Simulation summary

crystal & symmetry & system & theory & result \\
\hline
BaTe$_{4}$ & P2$_{1}$/c & - & DFT (r2SCAN) & average volume per atom 37.1 A^3/atom \\
NbMoN3 & Cmcm & - & DFT (r2SCAN) & theoretical density 7.55 g/cm^3; energy relative to the most stable decomposition products 156 meV/atom; E$_{coh}$ 5.96 eV per atom; Fermi-level density of states 0.30 per eV per atom \\
Rb$_{3}$Al$_{2}$H$_{3}$F$_{6}$ & P6$_{3}$/m & - & hybrid DFT (HSE06) & theoretical E$_{g}$ (direct) 5.11 eV \\
TeSeO$_{4}$ & P2$_{1}$ & (0 0 1) slab & r²SCAN+rVV10 & IP 8.28 eV \\
SiTe & R3m & - & DFT (r2SCAN) & heat of formation 0.26 eV per atom \\
CaY5RuIr3Ge2Si4 & Cm & - & DFT (r2SCAN) & theoretical E$_{g}$ 0.00 eV \\
ScHf$_{3}$Pt$_{4}$Ge$_{4}$ & P$\bar{4}$3m & - & DFT (LDA) & theoretical E$_{g}$ 0.00 eV \\
In$_{2}$SeS$_{2}$ & R3m & - & r²SCAN+rVV10 & shear modulus μ 17 GPa; tensile modulus 45 GPa \\